Simulation summary

We ran vdW-DF on Sr2Pd2Au2SiGe3 (space group C2) (remark: doubtful: it includes the strain energy of another functional's geometry) and found that its enthalpy of mixing ΔH_mix from the I-4m2 end members SrPdAuSi2 and SrPdAuGe2 is -2.606 meV per atom.